With HSE06 on r2SCAN geometries, we obtain for an O atom (bonded to 3 Ga; 3.04 Å from the defect) at an O vacancy (charge 0; the missing O was bonded to 1 In, 1 Ga and 1 Zn; nearest metals In at 1.6 Å, Ga at 1.7 Å, Zn at 2.2 Å, Zn at 3.0 Å and Ga at 3.6 Å) in a-InGaZnO₄ (remark: such values missed their lab check; a learned potential made the glass) a NQCC C_Q for ¹⁷O of 6.43 MHz.